Calculated properties

We ran r2SCAN on Ga4SnO8 [C2/m] and found that its hole effective mass at 14° from the normal to the ab plane is 2.5 m_e, its m_h* along b is 5.3 m_e and its m_h at 14° to [100] is 14 m_e. When Rb2BeO2 [P2_1/c] is calculated with r2SCAN, the a-axis hole effective mass is 3.7 m_e and the m_h* along b is 13 m_e. We ran r2SCAN on LaTiNbO6 [Pna2_1] and found that its hole effective mass along the c axis is 2.4 m_e, its a-axis hole effective mass is 4.5 m_e and its m_h* along b is 8.9 m_e. When BaY2S4 [Pnma] is calculated with r²SCAN+rVV10, the a-axis hole effective mass is 0.49 m_e, the hole effective mass along the c axis is 1.8 m_e and the m_h* along b is 2.4 m_e. We ran r2SCAN on AgCuF4 [P2_1/c] and found that its hole effective mass along the c axis is 3.8 m_e, its m_h* along b is 4.5 m_e and its effective hole mass m_h along the reciprocal axis a* is 18 m_e. When CuMoO4-III [P-1] is calculated with r2SCAN, the effective mass of holes in a direction inclined at 24° to [101] is 2.2 m_e, the effective mass of holes in a direction inclined at 10° to [11−1] is 5.8 m_e and the effective mass of holes in a direction inclined at 25° to [011] is 12 m_e. We ran r2SCAN on delafossite CuTaN2 [R-3m] and found that its hole effective mass in the ab plane is 0.34 m_e and its hole effective mass along the c axis is 0.60 m_e. When CuZrI6 [C2] is calculated with r²SCAN+rVV10, the hole effective mass at 19° from the normal to the ab plane is 1.9 m_e, the m_h at 19° to [100] is 3.1 m_e and the m_h* along b is 11 m_e.